LC-ωPBE-D3(BJ)/SMD//B3LYP-D4 with no outer waters predicts that the reaction of [Co(H2O)6]³⁺ with C6H4N3⁻ in water to give [Co(C6H5N3)(OH)(H2O)4]²⁺ and H2O (ligand, in any protonation state: benzotriazole) (remark: the same calculation in ωB97M-V/SMD missed its lab check; the method's mean absolute error on like measurements is 10.4 log units) has a log10 of the association constant at 25 °C of 24.4.

r2SCAN-D4/SMD//B3LYP-D4 with 12 explicit outer waters gives the conversion of aqueous [Pb(H3SiO4)(H2O)3]⁺ and H3SiO4⁻ into dissolved [Pb(H3SiO4)2(H2O)2] plus H2O (ligand, in any protonation state: silicate) (remark: the same calculation in ωB97M-V/SMD missed its lab check; the method's mean absolute error on like measurements is 2.9 log units) a log10 of the association constant at 25 °C of 3.9.

r2SCAN-D4/SMD//B3LYP-D4 with 12 explicit outer waters gives the solution-phase equilibrium C8H4O4²⁻ + [Co(H2O)6]²⁺ ⇌ [Co(C8H4O4)(H2O)5]⁰ + H2O (solvent: water) (ligand, in any protonation state: phthalate) (remark: the same calculation in ωB97M-V/SMD missed its lab check; the method's mean absolute error on like measurements is 2.9 log units) a log10 of the association constant at 25 °C of 3.7.

ωB97M-V/SMD//B3LYP-D4 with 12 explicit outer waters gives the aqueous equilibrium [Ni(C2H4NO2)2(H2O)2] + C2H4NO2⁻ ⇌ [Ni(C2H4NO2)3]⁻ + 2 H2O (ligand, in any protonation state: glycinate) (remark: this method missed its lab check; the method's mean absolute error on like measurements is 2.5 log units) a log10 of the association constant at 25 °C of 7.8 and a standard molar Gibbs energy of reaction at 25 °C of -44.5 kJ/mol.

LC-ωPBE-D3(BJ)/SMD//B3LYP-D4 with no outer waters predicts that the reaction [Mo(H2O)6]³⁺ + C5H7O2⁻ ⇌ [Mo(C5H7O2)(H2O)4]²⁺ + 2 H2O in aqueous solution (ligand, in any protonation state: acetylacetonate) (remark: the same calculation in ωB97M-V/SMD missed its lab check; the method's mean absolute error on like measurements is 10.4 log units) has a log10 of the association constant at 25 °C of 25.2.

ωB97M-V/SMD//B3LYP-D4 with 12 explicit outer waters gives the formation of the neutral complex [Ba(C6H4O2)(H2O)6] from [Ba(H2O)9]²⁺ and C6H4O2²⁻ with release of 3 H2O in aqueous solution (ligand, in any protonation state: catecholate) (remark: this method missed its lab check; the method's mean absolute error on like measurements is 2.5 log units) a log10 of the association constant at 25 °C of 4.7 and a standard molar Gibbs energy of reaction at 25 °C of -26.6 kJ/mol.

ωB97M-V/C-PCM//B3LYP-D4 with no outer waters gives the aqueous equilibrium [Au(C2H8NO)(OH)(H2O)2]³⁺ + C2H7NO ⇌ [Au(C2H7NO)2(H2O)]³⁺ + 2 H2O (ligand, in any protonation state: ethanolamine) (remark: the same calculation in ωB97M-V/SMD missed its lab check; a structure keeps a stray imaginary mode) a log10 of the association constant at 25 °C of 23.6.

r2SCAN-D4/SMD//B3LYP-D4 with no outer waters gives the complex formation equilibrium [Ti(H2O)6]³⁺ + C2H6O7P2²⁻ ⇄ [Ti(C2H6O7P2)(H2O)4]⁺ + 2 H2O in aqueous medium (ligand, in any protonation state: 1-hydroxyethane-1,1-diphosphonate) (remark: the same calculation in ωB97M-V/SMD missed its lab check; the method's mean absolute error on like measurements is 10.1 log units) a log10 of the association constant at 25 °C of 24.2.

LC-ωPBE-D3(BJ)/SMD//B3LYP-D4 with no outer waters gives the aqueous equilibrium [Ce(H2O)8]³⁺ + C4H4O4²⁻ ⇌ [Ce(C4H4O4)(H2O)8]⁺ (ligand, in any protonation state: succinate) (remark: the same calculation in ωB97M-V/SMD missed its lab check; the method's mean absolute error on like measurements is 10.4 log units) a log10 of the association constant at 25 °C of 12.5.

LC-ωPBE-D3(BJ)/SMD//B3LYP-D4 with no outer waters gives the aqueous equilibrium [GaBr(H2O)5]²⁺ + Br⁻ ⇌ [GaBr2(H2O)4]⁺ + H2O (remark: the same calculation in ωB97M-V/SMD missed its lab check; the method's mean absolute error on like measurements is 10.4 log units) a log10 of the association constant at 25 °C of 7.6.

r2SCAN-D4/SMD//B3LYP-D4 with 12 explicit outer waters gives the reaction [Cu(H2O)6]²⁺ + C9H6NO⁻ ⇌ [Cu(C9H6NO)(H2O)3]⁺ + 3 H2O in aqueous solution (ligand, in any protonation state: 8-hydroxyquinolinate) (remark: the same calculation in ωB97M-V/SMD missed its lab check; the method's mean absolute error on like measurements is 2.9 log units) a log10 of the association constant at 25 °C of 14.5.

r2SCAN-D4/SMD//B3LYP-D4 with no outer waters predicts that the reaction [Ga(H2O)6]³⁺ + C6H8N3O2⁻ ⇌ [Ga(C6H8N3O2)(H2O)3]²⁺ + 3 H2O in aqueous solution (ligand, in any protonation state: L-histidinate) (remark: the same calculation in ωB97M-V/SMD missed its lab check; the method's mean absolute error on like measurements is 10.1 log units) has a log10 of the association constant at 25 °C of 29.5.

PBE0-D3(BJ)/SMD//B3LYP-D4 with no outer waters gives the complexation equilibrium [Sn(H2PO4)(H2O)4]⁺ + H2PO4⁻ ⇄ [Sn(H2PO4)2(H2O)] + 3 H2O in water (ligand, in any protonation state: phosphate) (remark: the same calculation in ωB97M-V/SMD missed its lab check; the method's mean absolute error on like measurements is 10.0 log units) a log10 of the association constant at 25 °C of 11.1.

ωB97M-V/SMD//B3LYP-D4 with 12 explicit outer waters gives C6H5N3 binding to [Ga(C6H5N3)(H2O)5]³⁺ in water (giving [Ga(C6H5N3)2(H2O)4]³⁺ + H2O) (ligand, in any protonation state: benzotriazole) (remark: this method missed its lab check; the method's mean absolute error on like measurements is 2.5 log units) a log10 of the association constant at 25 °C of 1.6 and a standard molar Gibbs energy of reaction at 25 °C of -8.9 kJ/mol.

r2SCAN-D4/SMD//B3LYP-D4 with 12 explicit outer waters gives the reaction [Zn(H2O)6]²⁺ + C4H13N3 ⇌ [Zn(C4H13N3)(H2O)3]²⁺ + 3 H2O in aqueous solution (ligand, in any protonation state: diethylenetriamine) (remark: the same calculation in ωB97M-V/SMD missed its lab check; the method's mean absolute error on like measurements is 2.9 log units) a log10 of the association constant at 25 °C of 10.5.

ωB97M-V/SMD//B3LYP-D4 with 12 explicit outer waters predicts that the conversion of aqueous [Cd(CH2N5)(H2O)5]⁺ and CH2N5⁻ into dissolved [Cd(CH2N5)2(H2O)4] plus H2O (ligand, in any protonation state: 5-aminotetrazolate) (remark: this method missed its lab check; the method's mean absolute error on like measurements is 2.5 log units) has a log10 of the association constant at 25 °C of 0.4 and a standard molar Gibbs energy of reaction at 25 °C of -2.2 kJ/mol.

r2SCAN-D4/SMD//B3LYP-D4 with no outer waters gives the aqueous equilibrium [Ce(H2O)8]³⁺ + C3H5O3⁻ ⇌ [Ce(C3H5O3)(H2O)7]²⁺ + H2O (ligand, in any protonation state: L-lactate) (remark: the same calculation in ωB97M-V/SMD missed its lab check; the method's mean absolute error on like measurements is 10.1 log units; Ce's f orbital was held fixed, which can move it by several kJ/mol) a log10 of the association constant at 25 °C of 7.1.

r2SCAN-D4/SMD//B3LYP-D4 with 12 explicit outer waters predicts that the formation of the neutral complex [Cu(C8H4O4)(H2O)4] from [Cu(H2O)6]²⁺ and C8H4O4²⁻ with release of 2 H2O in aqueous solution (ligand, in any protonation state: phthalate) (remark: the same calculation in ωB97M-V/SMD missed its lab check; the method's mean absolute error on like measurements is 2.9 log units) has a log10 of the association constant at 25 °C of 7.6.

r2SCAN-D4/SMD//B3LYP-D4 with no outer waters gives the displacement of one H2O from aqueous [Mn(H2O)6]³⁺ by HPO4²⁻ to form [Mn(H2PO4)(OH)(H2O)4]⁺ (ligand, in any protonation state: phosphate) (remark: the same calculation in ωB97M-V/SMD missed its lab check; the method's mean absolute error on like measurements is 10.1 log units) a log10 of the association constant at 25 °C of 36.2.

ωB97M-V/SMD//B3LYP-D4 with 12 explicit outer waters plus a DLPNO-CCSD(T) correction found without them gives the reaction [Sn(NH3)(H2O)4]²⁺ + NH3 ⇌ [Sn(NH3)2(H2O)2]²⁺ + 2 H2O in aqueous solution (remark: the same calculation in ωB97M-V/SMD missed its lab check; the method's mean absolute error on like measurements is 2.3 log units) a log10 of the association constant at 25 °C of 5.3.

PBE0-D3(BJ)/SMD//B3LYP-D4 with 12 explicit outer waters predicts that the aqueous equilibrium [Rh(NH3)2(H2O)4]³⁺ + NH3 ⇌ [Rh(NH3)3(H2O)3]³⁺ + H2O (remark: the same calculation in ωB97M-V/SMD missed its lab check; the method's mean absolute error on like measurements is 3.3 log units) has a log10 of the association constant at 25 °C of 9.1.

ωB97M-V/SMD//B3LYP-D4 with 12 explicit outer waters gives the formation of [CeF2(H2O)6]²⁺ from [CeF(H2O)7]³⁺ and F⁻ in aqueous solution with release of H2O (remark: this method missed its lab check; the method's mean absolute error on like measurements is 2.5 log units) a log10 of the association constant at 25 °C of 8.5 and a standard molar Gibbs energy of reaction at 25 °C of -48.8 kJ/mol.

PBE0-D3(BJ)/SMD//B3LYP-D4 with no outer waters gives the aqueous equilibrium [Rh(H2O)6]³⁺ + C3H2O4²⁻ ⇌ [Rh(C3H2O4)(H2O)4]⁺ + 2 H2O (ligand, in any protonation state: malonate) (remark: the same calculation in ωB97M-V/SMD missed its lab check; the method's mean absolute error on like measurements is 10.0 log units) a log10 of the association constant at 25 °C of 29.5.

PBE0-D3(BJ)/SMD//B3LYP-D4 with no outer waters gives the equilibrium [Ce(H2O)8]³⁺ + C2H4O7P2⁴⁻ ⇌ [Ce(C2H4O7P2)(H2O)4]⁻ + 4 H2O in aqueous solution (ligand, in any protonation state: 1-hydroxyethane-1,1-diphosphonate) (remark: the same calculation in ωB97M-V/SMD missed its lab check; the method's mean absolute error on like measurements is 10.0 log units) a log10 of the association constant at 25 °C of 34.3.